Calculated properties

1. tetragonal Cs2SnCl2At2 [I4/mmm, no. 139], at 0.5 GPa: HSE06 conduction-band effective mass 0.28 m0
2. monoclinic Mo3SSe5 [Cm, no. 8], +1.5% biaxial strain in the (001) plane: LDA calculated bandgap 0.90 eV
3. orthorhombic Sc4SbTe3 [Pmm2, no. 25]: r²SCAN B0 67 GPa
4. trigonal ordered Sr0.5Ca0.5CuAs [P-3m1, no. 164], -0.75% uniaxial strain along [0001]: r²SCAN average lateral strain 0.117 %
5. monoclinic Cr3WTi2C6 [C2/m, no. 12], -3% uniaxial strain along [010]: r²SCAN average volume per atom 9.5 Å^3/atom
6. Ca2HgSn [Fm-3m]: LDA energy at which optical absorption first reaches 10 per micrometre 0.295 eV, R(589 nm) 59.45 %, refractive index at 589 nm 2.160, extinction coefficient κ (λ = 589 nm) 3.365, refractive index at 193 nm 0.881, extinction coefficient κ (λ = 193 nm) 1.271
7. hexagonal Co4PdPt3 [P-6m2, no. 187]: PBEsol+SOC net magnetic moment μ 1.09 μB/atom
8. monoclinic AgCu4NiAl2 [Pm, no. 6]: LDA average volume per atom 12.2 Å^3/atom